Computed values

Calculations on intermetallic Ta2NbIr3Ga3 (Ama2, #40) with r²SCAN yield a theoretical density of 14.80 g/cm3, a mean nearest-neighbor separation of 2.655 Å, a lattice constant a of 5.844 Å, a lattice constant b of 12.85 Å and a c-axis lattice parameter of 7.419 Å.

Calculations on CuEuFTe (P4/nmm, #129) with GGA-PBEsol yield an average volume per atom of 19 A^3/atom.

With GGA-PBEsol, we obtain for ordered Sr0.5Ca0.5TiO3 (I-42m, #121) (remark: doubtful: two programs disagree under PBEsol) a ΔH_f of -3.3 eV atom⁻¹.

Calculations on C7Ge8Si (P3m1, #156) with r²SCAN+rVV10 yield a lattice constant a of 2.922 Å, a c-axis lattice parameter of 29.50 Å, a theoretical density of 5.277 g/cm3, a mean nearest-neighbor separation of 1.891 Å, a distance from silicon to the closest atom in its first coordination shell of 1.831 Å and a maximum first-shell bond length around silicon of 1.831 Å.

Calculations on Ga2AlNP2 (P3m1) with SevenNet-0 (machine-learned potential) yield a ΔH_f of -0.3 eV atom⁻¹.

Calculations on Nb3W4Mo (P4/mmm) (-1% uniaxial strain along [110]) with r²SCAN yield a lattice constant a of 3.202 Å, a c-axis lattice parameter of 12.91 Å, a theoretical density of 13.93 g/cm3, a mean nearest-neighbor separation of 2.756 Å, a distance from molybdenum to the closest atom in its first coordination shell of 2.734 Å and a maximum first-shell bond length around molybdenum of 2.762 Å.

With AM05, we obtain for Hf10Si6C (P-31m) an electronic density of states near the Fermi level (within about 0.4 eV) of 0.509 states/eV per atom.

Calculations on the ruthenium nickel silicide RuNi2Si4 (R-3m, #166) with GGA-PBEsol yield an electronic density of states near the Fermi level (within about 0.2 eV) of 0.466 states/eV per atom.